Computed values

Within HSE, a defect pair of a C substitutional on B and a B vacancy in h-boron nitride (#194) (at the measured lattice, charge -1, spin 1/2, about Cs symmetry, nucleus: B with 3 N at 1.40 to 1.49 Å, 3.75 Å from the atom with the most spin) (remark: in a test radical the isotropic part was over 25% off the all-electron value) is found to have a principal ¹¹B hyperfine coupling constant of smallest magnitude of 3.46 MHz, a principal ¹¹B hyperfine coupling constant with the second-largest absolute value of 5.90 MHz, a largest-magnitude principal value of the ¹¹B hyperfine tensor of 19.9 MHz and a core polarisation term of the ¹¹B isotropic HFCC of 0.07 MHz.